Calculated properties

| formula | method | remark | result |
|---|---|---|---|
| Mg2Sn (111) [Fm-3m] with a RbLaO2 (0001) [R-3m] overlayer | r²SCAN+rVV10 | - | work of interfacial separation 0.167 J m⁻²; shortest interatomic distance across the interface 3.54 Å; interfacial dipole energy -1.35 eV |
| Fm-3m KBr(100) on Fm-3m BaS(100) | r²SCAN+rVV10 | - | work of interfacial separation 0.569 J m⁻²; shortest interatomic distance across the interface 3.21 Å; interfacial dipole energy 0.101 eV |
| Al2O3 (0001) [R-3c] with a MoS2 (0001) [R3m] overlayer | r²SCAN+rVV10 | - | work of interfacial separation 0.471 J m⁻²; shortest interatomic distance across the interface 2.73 Å; interfacial dipole energy -0.573 eV |
| I41md TaAs(101) on F-43m AlSb(110) | r²SCAN+rVV10 | this method failed a lab check: work of separation | work of interfacial separation 1.72 J m⁻² |
| SrF2 (111) [Fm-3m] with a Ge2As2Te5 (0001) [P-3m1] overlayer | r²SCAN+rVV10 | - | work of interfacial separation 0.271 J m⁻²; shortest interatomic distance across the interface 3.67 Å; interfacial dipole energy -0.0648 eV |
| Bi2Se3 (0001) [R-3m] with a ZnAl2S4 (111) [Fd-3m] overlayer | r²SCAN+rVV10 | - | work of interfacial separation 0.571 J m⁻²; shortest interatomic distance across the interface 2.38 Å; interfacial dipole energy 0.630 eV |
| CsPbBr3 (010) [Pnma] with an Ag5SbS4 (010) [Cmc21] overlayer | r²SCAN+rVV10 | - | work of interfacial separation 0.430 J m⁻²; shortest interatomic distance across the interface 2.75 Å; interfacial dipole energy 0.396 eV |
| MgO (100) [Fm-3m] with a Zr (10-10) [P63/mmc] overlayer, fit 2 | r²SCAN+rVV10 | this method failed a lab check: work of separation | work of interfacial separation 1.20 J m⁻² |